DFT results

We ran DFT-PBEsol on Li2PbGeSe4 (space group I-42m) and found that its average volume per atom is 23.1 Å³ per atom.